DFT results

Compound  System  Method  Remark  Stable charge with the Fermi level at the VBM of amorphous In3GaZn2O8 [e]  Stable charge with the Fermi level at the CBM of amorphous In3GaZn2O8 [e]
indium substituting for hafnium near the interface of amorphous HfO₂ on amorphous In₃GaZn₂O₈  2.1 Å into the amorphous HfO2 from interface 2, at a site bonded to 7 O  r2SCAN  one site in one model; shallow levels aren't counted  1  -1
nitrogen substituting for oxygen near the interface of amorphous Al₂O₃ on amorphous In₃GaZn₂O₈  2.4 Å into the amorphous In3GaZn2O8 from interface 1  TASK  one site in one model; shallow levels aren't counted; includes a wider rearrangement of the stack; a more oxidized form may be more stable; its depth differs with its charge  5  -1